DFT results

4H-silicon carbide, oxygen-vacancy pair (O_C–V_C), 4H polytype, charge +1, spin 1/2, on the hexagonal site of C and the quasi-cubic site of C, about Cs symmetry, nucleus: C with 4 Si at 1.87 to 2.03 Å, 3.42 Å from the atom with the most spin, mean of 2 alike by r2SCAN on HSE06 geometries (remark: in a test radical the isotropic part was over 25% off the all-electron value) -> carbon-13 contact hyperfine coupling 39.0 MHz, axial component b of the carbon-13 hyperfine tensor (A∥ = a + 2b) 5.23 MHz